Computed values

BeSb2Zn in P42/mmc, tetragonal | r²SCAN+rVV10 | D_calc: 4.93 g/cm3 | formation energy ΔEcp relative to the most competing phases: 314 meV/atom | E_coh: 2.52 eV atom⁻¹ | density of states at the Fermi energy: 0.20 per eV per atom
H6SrTi2 in P21/c, monoclinic | r²SCAN+rVV10 | D_calc: 3.49 g/cm3 | formation energy ΔEcp relative to the most competing phases: 57 meV/atom | E_coh: 3.42 eV atom⁻¹ | density of states at the Fermi energy: 0.26 per eV per atom
F2OPt in C2/m, monoclinic | r²SCAN+rVV10 | D_calc: 8.56 g/cm3 | formation energy ΔEcp relative to the most competing phases: 43 meV/atom | E_coh: 3.81 eV atom⁻¹
NbSn3Te5 in P3, trigonal | r²SCAN+rVV10 | D_calc: 6.46 g/cm3 | formation energy ΔEcp relative to the most competing phases: 23 meV/atom | E_coh: 3.65 eV atom⁻¹ | density of states at the Fermi energy: 0.20 per eV per atom